DFT results

CaF2-type NiSi2(111)/hexagonal BN(0001) stack by r²SCAN+rVV10 with HSE06 band edges (remark: this method failed a lab check: a barrier's change between two metals on one substrate) -> n-type Schottky barrier 3.17 eV, p-type Schottky barrier 2.35 eV
ZrSeS on MoTeS by r²SCAN+rVV10 with HSE06 band edges -> conduction-band offset (ZrSeS minus MoTeS) -0.116 eV
Cmcm TiSi2(010) on Pca21 ZrO2(100) by r²SCAN+rVV10 (remark: this method failed a lab check: work of separation) -> work of interfacial separation 2.49 J m⁻²
HfAl3 on ZnO(0001) by DFT-r2SCAN -> interfacial energy -3.48 J m⁻²